Calculated properties

According to WC, rhombohedral Al2PSb(11-20) (R3m) (4.1 Å slab) has an ionization energy of 5.42 eV.

At the DFT (PBEsol) level, a neutral Al-on-Ga antisite (site 3 of 3) in Ga3AlO6 (R3) (40-atom cell) shows an average outward displacement of the defect's nearest neighbors of -0.052 Å and a maximum host-atom displacement Δr_max of 0.064 Å.